Simulation summary

[TPSS] tetragonal Mo2CrNiN (space group P4/mmm): density of electronic states g(E) within roughly 0.2 eV on either side of the Fermi level = 1.010 states/eV per atom
[hybrid DFT (HSE06)] rhombohedral ZnSnSe (space group R3m): calculated band gap E_g = 0.00 eV
[LAK] cubic TaB12 (space group Fm-3m): atomic volume = 7.6 Å³/atom
[hybrid DFT (HSE06)] monoclinic HfIn2F8 (space group C2/m): calculated E_g (direct) = 4.648 eV, reciprocal of the direction-averaged inverse hole effective mass = 1.484 m0
[DFT (PBEsol)] orthorhombic MgFeIr (space group Imma), spins up-up-down-down: density of electronic states g(E) within roughly 0.4 eV on either side of the Fermi level = 0.913 states/eV per atom, highest spin magnetic moment among all atomic sites = 2.144 μ_B, ΔE vs. the FM-start solution = 26.95 meV per Fe atom
[MACE-MPA-0+D3(BJ) (machine-learned potential)] γ-SeO2, +5.4% shear strain between [001] and [100]: ΔE vs. the undeformed cell = 1.186 meV atom⁻¹, tangential stress = 0.544 GPa
[WC] tetragonal CdGa2 (space group I4/mmm): density of electronic states g(E) within roughly 0.2 eV on either side of the Fermi level = 0.385 states/eV per atom, average electron speed at the Fermi level = 12.33 10⁵ m/s
[SevenNet-0 (machine-learned potential)] ScPtNiGe2 (space group I-4m2): ΔE_f = -0.65 eV/atom